Calculated properties

At the PBEsol+DMFT level, Ag substituting for Al in Co2FeAl in Fm-3m (1 in 8) shows a maximum PM-phase persistent d-shell moment of 2.581 μ_B and a largest instantaneous d-electron local moment of 2.788 μ_B.

According to PBEsol+DMFT, S substituting for C (site 1 of 3) in CrZrTaC3 in Imm2 (1 in 15) has a maximum PM-phase persistent d-shell moment of 2.017 μ_B and a largest instantaneous d-electron local moment of 2.606 μ_B.

At the r2SCAN level, the (101̄0) surface plane of rhombohedral F₆LiOs in R3̄, rhombohedral (slab thickness = 4.6 Å) shows a highest spin magnetic moment among all atomic sites of 1.665 μ_B.

According to r2SCAN, the (100) surface plane of orthorhombic AlAsInSb in Pmmn, orthorhombic (slab thickness = 7.5 Å) has a work function of 4.28 eV.

At the r2SCAN+D3(BJ) level, As substituting for P (next to 2 Al, 1 Ga and 1 P) in GaAlP2 in C2/m (1 in 16) (remark: doubtful: it includes the strain energy of another functional's geometry) shows a substitutional energy of 0.26 eV.

At the PBEsol level, cubic BaO₆SnSrTi in F4̄3m, cubic shows an elastic-constant Debye temperature TD of 566.7 K.

At the SOGGA level, the (001) surface plane of orthorhombic Co₅Ga₆ in Immm, orthorhombic (slab thickness = 12.0 Å) shows a work function of 4.73 eV.

According to PET-OMat-S (machine-learned potential), Hg substituting for Al (Hg_Al) in trigonal Al₂BaGe₂La in P3̄m1, trigonal (1-in-8 replacement) has a substitutional energy of 0.21 eV.